A substitutional zinc impurity at the gold site in orthorhombic Sr2AuGe3 (space group Fmmm) (1 in 4) was studied in r2SCAN, where its average DOS within approximately ±0.4 eV of the Fermi level equals 0.239 states/eV per atom.